First-principles data

formula & system & theory & remark & result \\
\hline
3C-SiC & N at an interstitial site (N_i), 3C polytype, charge 0, C2v symmetry & PBEsol at r2SCAN's lattice & - & length of the defect's N-C bond 1.385 Å \\
bare (0001)-oriented β-Si3N4 surface & N atom (bonded to C and W, and to Si of the surface) of intact adsorbed W(NtBu)2(NMe2)2, coverage = 0.67/nm2 & r2SCAN+rVV10 & the surface is metastable, as it has a lower form; partly dissociated, with a bond stretched by over 18% & N–C bond length 1.50 Å; N–W bond length 2.02 Å; r(N_ads–Si_surf) 1.73 Å; height z (z = 0 at the top heavy atom of the adsorbate-free surface) 1.4 Å \\
bare TiN(100) surface & N atom (in C10H24N3W; bonded to C and W, and to Ti of the surface) of the adsorbed product of the step W(NtBu)2(NMe2)2 → W(NtBu)2(NMe2)* + NMe2*, coverage = 0.86/nm2 & r2SCAN+rVV10 & the product may have lower forms & N–C bond length 1.47 Å; N–W bond length 1.87 Å; r(N_ads–Ti_surf) 2.16 Å; height z (z = 0 at the top heavy atom of the adsorbate-free surface) 2.2 Å \\
p(2×2)-O/Pt(111) (0.25 ML, fcc hollow) & N atom (in C5H4N; bonded to 2 C, and to Pt of the surface) of reacted pyridine (split into C5H4N (on O and Pt) and H (on Pt)), coverage = 0.94/nm2 & r2SCAN+rVV10 & other products may be lower & N–C bond length 1.36 Å; r(N_ads–Pt_surf) 2.07 Å; height z (z = 0 at the top heavy atom of the adsorbate-free surface) 1.0 Å \\